Computed values

With r2SCAN meta-GGA, we obtain for the NdFe2Si2 (001) surface (space group I4/mmm) (terminated by Si over 2 Fe) a work function of 4.53 eV.

Calculations on the α-HIO3 (001) surface (terminated by O over I, from the bulk band edges) with r2SCAN+rVV10 yield an electron affinity of 4.38 eV.